At the DFT (PBEsol) level, half-Heusler YNiBi shows a theoretical band gap of 0.2 eV.